DFT results

Compound; Symmetry; Case; Functional; Remark; Result
Sc3Al3WO12; R3; -; r²SCAN; doubtful; mean electron effective mass 5.55 m_e
tetragonal Al6MnCa; P4/mmm; -; GGA-PBEsol; -; "density 2.836 g/cm³; mean distance to the nearest neighbour 2.606 Å; lattice constant a 4.101 Å; lattice constant c 8.944 Å; mean distance from the Ca site to its 16 nearest neighbours 3.405 Å"
cubic Au7Ge; Fm-3m; -; rMS-RPBEl; -; formation energy 0.0 eV/atom
C4H10N4O2; P-1; at 4 GPa; r²SCAN+rVV10; doubtful; mean electron effective mass 1.53 m_e